Within ωB97M-V/SMD//B3LYP-D4 with no outer waters, the aqueous complexation reaction [Ru(C₃H₄N₂)₂(H₂O)₄]3+ + C₃H₄N₂ = [Ru(C₃H₄N₂)₃(H₂O)₃]3+ + H₂O (ligand, in any protonation state: imidazole) (remark: this method missed its lab check; the method's mean absolute error on like measurements is 9.3 log units) is found to have a log10 K_assoc at T = 25 °C of 10.0 and a Δ_rG⦵(25 °C) of -57.1 kJ mol⁻¹. Within r2SCAN meta-GGA, N replacing O complexed with Ag replacing Zn in B4 zinc monoxide (ground-state structure at each charge state q) (remark: not checked against measurements) is found to have a defect relaxation volume in charge state +2 at E_F = E_VBM of 22.4 Å³, a relaxation volume at charge +2, Fermi level at the bottom of the conduction band of 25.7 Å³, a sensitivity of the defect formation energy to biaxial tensile strain in the (001) plane, charge state +2, electron chemical potential at the VBM of -278 meV/%, a strain derivative of the defect formation energy for uniaxial stress along [100] (tensile strain positive), charge state +2, E_F at the VBM, minimum over defect orientations of -80 meV/% and a formation energy change per unit tensile strain under [100] uniaxial stress, highest value over orientations, q = +2, E_F at the valence band maximum of -60 meV/%. a neutral Hf atom interacting with a neutral Tl atom in vacuum (lowest electronic state identified) was studied in scalar-relativistic r2SCAN, where its splitting between the two lowest-energy electron configurations found (R = 1.8 Å) equals 0.21 eV, its splitting between the two lowest-energy electron configurations found (R = 2 Å) equals 0.21 eV, its splitting between the two lowest-energy electron configurations found (R = 2.2 Å) equals 0.05 eV, its splitting between the two lowest-energy electron configurations found (R = 2.4 Å) equals 0.12 eV and its splitting between the two lowest-energy electron configurations found (R = 2.6 Å) equals 0.11 eV. Within r2SCAN meta-GGA, Sn diffusing interstitially in Nb₂N (niobium subnitride) (space group P3̄1m) (remark: not checked against measurements; a lower, disordered structure isn't counted) is found to have an E_m in the (001) plane of 0.96 eV, an E_m (3D) of 2.06 eV, a transition-state solution energy of Sn, highest saddle, vs. elemental bulk Sn of 9.19 eV, a relative energy of the true interstitial configuration, referenced to the most stable configuration with the atom on a host site of 0.32 eV and a migration barrier for purely interstitial diffusion, without occupying a host lattice site of 0.64 eV. The ligand transfer F* + BCl3 → Cl* + BFCl2, which hands Cl to a top Ba atom (originally bonded to 7 F) on BaF₂ (111) surface (1.48 nm² supercell) was studied in ωB97M-V//r2SCAN+rVV10 (remark: r2SCAN+rVV10 missed its lab check on barriers; a lower path may exist; the saddle may be that of another motion), where its energy barrier from the adsorbed state equals 0.49 eV, its TS energy relative to separated reactants equals -1.23 eV and its backward barrier from an intermediate equals 0.13 eV. Within PBE0-D3(BJ) on r2SCAN+rVV10 geometries, one N2 molecule in glassy CaMgSi₂O₆ (remark: not checked against measurements; a learned potential made the glass; in some cells a lower path may be missing) is found to have a median percolation barrier for permeation through 5 glass cells, each measured from the free gas of 2.02 eV and a migration barrier from the lowest-energy site to the highest saddle point on the most favorable path through the glass, median across 5 simulation cells of 2.13 eV. Within TASK on r2SCAN geometries, bulk CdTe (F-43m) in which 1.56% of the tellurium sites are occupied by phosphorus (impurity density 2.3×10²⁰ cm⁻³) (ordered doping with neutral centers, lattice parameters constrained to undoped r2SCAN+rVV10 values, excluding spin-orbit coupling) (remark: not checked against measurements) is found to have a zone-folding-corrected Fermi velocity ratio v_F(doped)/v_F(undoped band) of 0.96, a Fermi-surface spectral weight of the unfolded band of 92 %, a site-projected band weight on P (Fermi surface) of 3.7 % and a projection of the pristine host band onto the atom the dopant replaces, at the Fermi surface of 1.3 %. Within r2SCAN meta-GGA, an In atom (bonded to 6 O; 2.94 Å from the defect) at two interstitial H from a split H2 (charge 0; as one H on metal and a hydroxyl; the metals nearest to either H are Zn at 1.7 Å, In at 2.1 Å, In at 2.6 Å, In at 2.8 Å and In at 2.9 Å) in amorphous In-Zn oxide (In:Zn = 2:1) (remark: not checked against measurements; a learned potential made the glass; with the core hole its sign may differ) is found to have an In 1s binding energy shift in the initial-state approximation, relative to the In mean in the pristine film of -0.12 eV and an initial-state ΔBE(In 1s) vs. the same atom without the defect of 0.28 eV. Within rev-vdW-DF2, substitutional Pt at the Ti site 0.2 Å below the Si/Ti-terminated Ti₅Si₃(0001) surface (remark: this method missed its lab check on pure metals) is found to have a substitutional energy of Pt at the Ti site (μ_Pt and μ_Ti from the pure solids) of -0.98 eV and an E_segr from a like site at 5.1 Å depth to this site (negative if exothermic) of -1.30 eV. a shorted capacitor of tetragonal (P4mm) PbZr0.5Ti0.5O3 (001) between Pd(001) electrodes (17 cation planes thick, ending in PbO, ordered alloy, fcc Pd strained to fit the film, single domain, planes counted from the interface that the polarization points away from) was studied in r2SCAN+rVV10 (remark: not checked against measurements; an interface reacted), where its layer-resolved out-of-plane cation–anion polar shift (cation layer 13) equals 0.50 angstrom, its layer-resolved out-of-plane cation–anion polar shift (cation layer 14) equals 0.37 angstrom, its layer-resolved out-of-plane cation–anion polar shift (cation layer 15) equals 0.50 angstrom, its layer-resolved out-of-plane cation–anion polar shift (cation layer 16) equals 0.37 angstrom and its layer-resolved out-of-plane cation–anion polar shift (cation layer 17) equals 0.55 angstrom. the third transition state in the aqueous cleavage of the Si-H bond of Si(OSiH3)(SiH3)2-H (a cluster model of silicon's native oxide) by OH⁻ with N(CH3)4⁺ (3 further explicit waters, etchant at 1 mol/L, its parts already together, associative path; at this point: H transfer) was studied in B3LYP-D4/C-PCM, where its Si-H bond distance (bond to the leaving group) equals 3.444 angstrom and its magnitude of the imaginary wavenumber equals 423 cm^-1. Within DD-r2SCAN, Ni on Si's site in zinc-blende SiGe (space group F-43m) (an ordered alloy, in its lowest form at each charge) (remark: the same atoms are lower as another defect; the spin is unsure; not checked against measurements) is found to have a lowest eigenvalue of the elastic dipole tensor in charge state 0 (positive for lattice expansion) of -6.5 eV, a median of the three elastic dipole tensor eigenvalues for the defect with charge 0 (positive when the crystal tends to expand) of -0.1 eV and an elastic dipole tensor, max. principal value (q = 0, > 0 for expansion) of -0.1 eV. Within r2SCAN meta-GGA, Ti diffusion along the coincidence interface of Rh(111) with Ti-terminated TiN(111) (16:13 surface unit cells, twist angle 13.9°, in-plane strain in TiN of -0.4% and -0.4%) (remark: this method missed its lab check; an idealized interface; metastable, as the host can rebuild around the defect) is found to have a segregation energy referenced to the solute's lowest-energy site in bulk Rh (negative values favor segregation) of 0.18 eV. A vacant O site complexed with Hf replacing Al in theta-aluminum(III) oxide (charge 0, spin 1/2, on the Al site with 6 O at a mean 1.93 Å and the O site with 3 Al at a mean 1.79 Å, about Cs symmetry, nucleus: O with 3 Al at 1.79 to 2.03 Å and 1 Hf at 2.15 Å, 2.15 Å from the atom with the most spin, mean of 2 alike) was studied in HSE06 hybrid DFT, where its ¹⁷O HFC principal value A_ii (lowest in magnitude) equals 1.47 MHz, its oxygen-17 hyperfine interaction tensor eigenvalue with the middle absolute value equals 1.55 MHz, its principal component of A(¹⁷O) with the largest absolute value equals -5.01 MHz and its A_iso^core(¹⁷O) equals 1.07 MHz. Within LC-ωPBE-D3(BJ)/SMD//B3LYP-D4, Ti-O cleavage by aqueous acetic acid in a Ti(OH)₃-OTi(OH)₃ cluster representing TiO₂ (3 additional explicit water molecules, 1 M etchant, pathway in which the metal first binds the incoming group) (remark: this method missed its lab check; rough, as its top isn't a saddle; B3LYP-D4 and ωB97M-V disagree, so the saddle may be misplaced; the metal has fewer neighbors than in many solids, so may react far more easily than its film; the metal may hold too few waters; ωB97M-V's barriers on metals are below measured ones; forms with a further bridge, which can be much lower, were left out) is found to have a free energy of activation ΔG_act (25 °C, max. rise from reactants or any prior minimum, even off-path) of 40.8 kJ mol⁻¹ and a log10 of the Eyring rate constant per bond (s⁻¹) at 25 °C and 1 M etchant of 5.6. Within r2SCAN meta-GGA, an O atom (bonded to 3 Ga; 2.38 Å from the defect) at interstitial H (charge -1; as H on metal; nearest metals Ga at 1.6 Å, Ga at 1.6 Å, Ga at 2.9 Å, Ga at 3.0 Å and Ga at 3.3 Å) in amorphous oxide of Ga and Zn in the atomic ratio 5:1 (remark: not checked against measurements; a learned potential made the glass; usually not the lowest form at this charge; without the cell's charged background, about 0.2 eV higher per unit of positive charge; with the core hole its sign may differ) is found to have an O 1s binding energy shift in the initial-state approximation, relative to the O mean in the pristine film of 0.20 eV and an initial-state ΔBE(O 1s) vs. the same atom without the defect of -0.38 eV. An O atom (bonded to 1 In and 3 Zn; 3.03 Å from the defect) at an O vacancy with one H 3.6 Å away (charge -1; as H on metal; the missing O was bonded to 2 In and 1 Zn; the metals nearest to the vacant site are Zn at 1.4 Å, Ga at 1.5 Å, In at 2.4 Å, Zn at 2.9 Å and Zn at 3.5 Å) in amorphous InGaZnO4 (cooled at 3 K/ps) was studied in LAK on r2SCAN geometries (remark: such values missed their lab check; a learned potential made the glass; metals trap two of the electrons, and in HSE06 such forms are almost never as stable as charge +1), where its ¹⁷O quadrupole coupling constant (C_Q) equals -2.28 MHz. An O atom (bonded to 1 Ga and 2 Zn; to 1 Ga and 3 Zn without the defect; 2.98 Å from the defect) at interstitial H (charge +1; as a hydroxyl; nearest metals Zn at 2.4 Å, Zn at 2.6 Å, Zn at 2.8 Å, Ga at 2.9 Å and In at 3.0 Å) in amorphous In-Ga-Zn-O (In:Ga:Zn = 1:1:2) was studied in LAK on r2SCAN geometries (remark: such values missed their lab check; a learned potential made the glass; includes a lasting rearrangement of the glass), where its ¹⁷O quadrupole coupling constant (C_Q) equals 5.15 MHz. parallel bilayer GaS with AbbA BccB stacking (biaxially strained by -4%, stacking written from the bottom layer up, anion sites capitalized) was studied in DFT-LDA (remark: not checked against measurements), where its valence-band maximum (VBM) vs. vacuum above the slab equals -6.377 eV and its conduction-band minimum (CBM) measured from the upper-surface vacuum level equals -4.127 eV. La replacing B in cubic boron monophosphide (neutral charge state, relaxed off-site La configuration) was studied in HSE06 (partly with r2SCAN force constants) + T-matrix (remark: not checked against measurements; from a small supercell, whose images affect the defect strongly; rough, as an atom is too loosely held to be harmonic; the force constants are rough), where its f_res,min from the phonon scattering phase shifts, sharp or broad resonance equals 1.2 THz. Be-doped rock-salt MgO (8 Be replacing Mg in 16 formula units) (lowest in energy of the arrangements tried, relaxed to σ_ij = 0, I41/a space group) was studied in r2SCAN+rVV10 (remark: not checked against measurements; the rock-salt cell is probably only metastable; the rock-salt cell is far from its ideal form), where its average Mg–ligand bond length equals 2.020 angstrom, its length of the shortest bond to any magnesium atom equals 1.960 angstrom, its effective coordination number of Mg equals 4.7, its maximum magnesium offset with respect to its site in the ideal structure equals 0.55 angstrom, its average Be–ligand bond length equals 1.653 angstrom and its length of the shortest bond to any beryllium atom equals 1.606 angstrom. KNbO₃ perovskite (film orientation: (110), biaxial strain: 0%, SG: R3m, axes: pseudocubic, a ≤ b) was studied in r2SCAN+rVV10 (remark: not checked against measurements; one mode may be slightly unstable), where its a-axis lattice constant equals 4.008 angstrom, its b-axis lattice constant equals 4.009 angstrom, its lattice constant c equals 4.007 angstrom, its formula-unit volume equals 64.38 Å³, its average inter-octahedral bond angle at the shared anions equals 171.6 ° and its greatest deviation of any interaxial angle from 90° equals 0.1 °. Pt substitutional at the Se site of freestanding single-layer InSe was studied in HSE06 hybrid DFT (remark: a hybrid suits the metal reservoir poorly; not checked against measurements), where its formation energy when neutral, from fcc Pt and solid Se equals 2.11 eV. the gas-phase reaction SiF₄ + CH₃C(O)OH → SiF₃OC(CH₃)(O) + HF was studied in r2SCAN-D4//ωB97X-D3(BJ), where its ΔH of reaction at 298 K equals 52.8 kJ mol⁻¹.